Computed values

[GFN1-xTB (tight binding)] SiC (Pm), O substituting for C (site 2 of 6), 1 in 12: DOS within ~0.4 eV of E_F = 0.085 states/eV per atom
[PBE] Fe2Pt2NiPd (P1): DOS within ~0.4 eV of E_F = 0.913 states/eV per atom, spin polarization ratio near the Fermi energy = -49.80 %, max. atomic spin moment m_s = 3.049 μB, energy relative to the composition-weighted average of FePtNi and FePtPd in their Cm forms = 13.04 meV/atom
[rSCAN] tetragonal Mg4P2Se (P4/mmm): DOS within ~0.4 eV of E_F = 0.362 states/eV per atom
[PBEsol] monoclinic PtSTe (Cm): DOS within ~0.4 eV of E_F = 0.297 states/eV per atom
[rVV10] cubic ordered Al0.875Ga0.125 (Fm-3m): DOS within ~0.4 eV of E_F = 0.391 states/eV per atom
[PBE] tetragonal SrAl4 (I4/mmm), In_Al (4-fold site), 1 in 20: DOS within ~0.4 eV of E_F = 0.287 states/eV per atom
[r2SCAN] monoclinic ordered Sn0.1Ge0.7Si0.2 (Cm), V_Sn^0, 40-atom cell: DOS within ~0.4 eV of E_F = 0.155 states/eV per atom
[r2SCAN] orthorhombic ordered Hf0.5Ti0.5N (Pmmn), V_Ti^0, 32-atom cell: DOS within ~0.4 eV of E_F = 0.343 states/eV per atom
[PBE] trigonal SiMoN2 (P3m1): DOS within ~0.4 eV of E_F = 0.132 states/eV per atom
[PBE] cubic elemental silver (Fm-3m), Au_Ag, 3.7% Au: DOS within ~0.4 eV of E_F = 0.311 states/eV per atom
[r2SCAN] orthorhombic ordered TiSi0.5Ge0.5 (Pmmm), In_Si, 1 in 8: DOS within ~0.4 eV of E_F = 0.582 states/eV per atom
[PBEsol] SnPtS2Se2, Bi_Se in a sheet, 25% Bi (remark: doubtful): DOS within ~0.4 eV of E_F = 0.271 states/eV per atom
[PBEsol] monoclinic Sr2Zr2Ir4Ga (C2/m), Hf_Zr, 25% Hf: DOS within ~0.4 eV of E_F = 0.611 states/eV per atom
[PBE] Ni3Sn-type lanthanum trialuminide (P6_3/mmc): DOS within ~0.4 eV of E_F = 0.345 states/eV per atom, highest Γ-point phonon frequency of the simulation cell = 313.8 cm^-1
[r2SCAN] tetragonal CaCdBiF (P4/nmm), Se_Bi, 1 in 8: DOS within ~0.4 eV of E_F = 0.113 states/eV per atom
[vdW-DF-C09] rutile-type iridium dioxide, Ta_Ir, 1 in 8: DOS within ~0.4 eV of E_F = 0.402 states/eV per atom
[r2SCAN] monoclinic TaNb3AsP3 (Cm): DOS within ~0.4 eV of E_F = 0.219 states/eV per atom, energy relative to the composition-weighted average of Nb4AsP3 and Ta4AsP3 in their Cm forms = -0.340 meV/atom
[PBE] cubic Pt7Au (Fm-3m): DOS within ~0.4 eV of E_F = 1.264 states/eV per atom
[r2SCAN] orthorhombic HfZrTi2N4 (Pmmm): DOS within ~0.4 eV of E_F = 0.400 states/eV per atom
[AM05] rhombohedral Nb2CN (R-3m), Ti_Nb, 7.14% Ti: DOS within ~0.4 eV of E_F = 0.332 states/eV per atom
[r2SCAN] Ga5AlN4P2 (P3m1), O substituting for N (site 4 of 4), 8.33% O: DOS within ~0.4 eV of E_F = 0.066 states/eV per atom
[LDA] hexagonal ordered Ta0.5Nb0.5N (P-6): DOS within ~0.4 eV of E_F = 0.130 states/eV per atom
[r²SCAN+SOC] monoclinic ordered Hf0.75Ti0.25Se2 (C2/m): DOS within ~0.4 eV of E_F = 0.128 states/eV per atom
[PBE+rVV10L] ScHf3ZrAlN2 (P3m1): DOS within ~0.4 eV of E_F = 0.647 states/eV per atom